{"compound": "amorphous Si3N4 with 4.3 NH2 and 4.3 NH per nm²", "system": "reaction N-H* + HfCl4 → N-HfCl3* + HCl at a full inhibitor layer of 2,2,6,6-tetramethyl-3,5-heptanedione (enol) (bound by Hthd + NH2* → C11H19O2* + NH3; 1.7 per nm²), less one molecule per cell,, 1.16 nm² cell", "method": "HSE06-D3(BJ)//r2SCAN+rVV10", "remark": "not checked against measurements; its edge-sharing tetrahedra may be unusually reactive; one patch of a glass that a learned potential made; the reference layer relaxed to a lower form; the slab has a lower form", "apparent barrier (transition state vs. separated reactants) [eV]": -1.01, "E_a from the adsorbed state [eV]": 1.21, "TS energy on the inhibited surface relative to that on the uninhibited surface, each at its best site [eV]": 0.49, "ΔE, separated reactants → adsorbed products [eV]": -1.30, "reaction energy from the separated reactants to the separated products [eV]": -0.85}
{"compound": "OH-terminated amorphous SiO2 (4.1 OH nm⁻²)", "system": "reaction [CHO2]* + MoO2Cl2 → Cl* + [CHO2]MoO2Cl at a full inhibitor layer of HCOOH (bound by HCOOH + OH* → CHO2* + H2O; 4.1 per nm²), lateral cell area: 1.45 nm²", "method": "r2SCAN+rVV10", "remark": "not checked against measurements; an unconfirmed saddle; one patch of a glass that a learned potential made; the slab has a lower form", "apparent barrier (transition state vs. separated reactants) [eV]": 0.81, "E_a from the adsorbed state [eV]": 1.77}
{"compound": "bare Ru(0001)", "system": "reaction HfCl4 → HfCl3* + Cl* at a full inhibitor layer of butylphosphonic acid (bound by BuPO3H2 → PC4H10O3* + ½ H2; 5.7 per nm²), 1.57 nm² cell", "method": "r2SCAN+rVV10", "remark": "not checked against measurements; a higher saddle may lie on the way; an inhibitor lifts off the surface, over an unknown barrier; from a constrained structure, not a true saddle; includes a rearrangement of the surface; the inhibitors move aside, over an unknown barrier; the reference layer relaxed to a lower form", "apparent barrier (transition state vs. separated reactants) [eV]": 1.91, "E_a from the adsorbed state [eV]": 2.34, "TS energy on the inhibited surface relative to that on the uninhibited surface, each at its best site [eV]": 4.73}
{"compound": "bare amorphous Al2O3", "system": "reaction Ru(EtCp)2 → Ru(EtCp)* + EtCp* (Ru(EtCp)2 = bis(ethylcyclopentadienyl)ruthenium), 1.11 nm² cell", "method": "rev-vdW-DF2//r2SCAN+rVV10", "remark": "r2SCAN+rVV10 missed its lab check on barriers; one patch of a glass that a learned potential made; the saddle covers only part of the step", "apparent barrier (transition state vs. separated reactants) [eV]": 0.70}